First-principles data

BiHfTaO6 (P-31c)
functional: DFT-HSE06
ε∞: 4.84
refractive index: 2.20
birefringence magnitude: 0.078
reflectivity below the band gap: 0.141
electronic contribution to the polarizability: 16.6 Å³ per formula unit

TiNbO4 (I41md)
functional: PBEsol+U
ε∞: 6.16
ε_ion: 109
refractive index: 2.48
birefringence magnitude: 0.083
reflectivity below the band gap: 0.181
electronic contribution to the polarizability: 10.4 Å³ per formula unit

Gd3WO6(BO3) (P63)
functional: r2SCAN and HSE06
ε∞: 3.99
ε_ion: 11.6
refractive index: 2.00
birefringence magnitude: 0.020
reflectivity below the band gap: 0.111
electronic contribution to the polarizability: 20.5 Å³ per formula unit

ScAlCO (P63mc)
functional: DFT-HSE06
ε∞: 6.40
refractive index: 2.53
birefringence magnitude: 0.334
reflectivity below the band gap: 0.188
electronic contribution to the polarizability: 7.12 Å³ per formula unit

RbAlSiO4 (Pna21)
functional: DFT-HSE06
ε∞: 2.34
refractive index: 1.53
birefringence magnitude: 0.006
reflectivity below the band gap: 0.044
electronic contribution to the polarizability: 7.91 Å³ per formula unit
observed: refractive index = 1.53 (at 589 nm, in the basal plane)

YBiO2S (P3m1)
functional: DFT-r2SCAN
ε∞: 6.56
ε_ion: 21.6
refractive index: 2.56
birefringence magnitude: 0.015
reflectivity below the band gap: 0.192
electronic contribution to the polarizability: 13.5 Å³ per formula unit

PtP2O6 (Pmna)
functional: DFT-r2SCAN
ε∞: 3.01
ε_ion: 1.62
refractive index: 1.74
birefringence magnitude: 0.187
reflectivity below the band gap: 0.072
electronic contribution to the polarizability: 11.7 Å³ per formula unit

CsGaS2-mC16
functional: DFT-HSE06
ε∞: 3.60
refractive index: 1.90
birefringence magnitude: 0.217
reflectivity below the band gap: 0.096
electronic contribution to the polarizability: 13.4 Å³ per formula unit